DFT results

formula; space group; system; functional; mean Rh 3d5/2 BE (with core hole) [eV]; site-to-site spread in Rh 3d5/2 binding energy (max − min) [eV]
antifluorite Rh2P; -; element: Rh; r²SCAN, with a core hole; 307.22; 0.00
RhCd; Pm-3m, #221; element: Rh; r²SCAN, with a core hole; 305.76; 0.00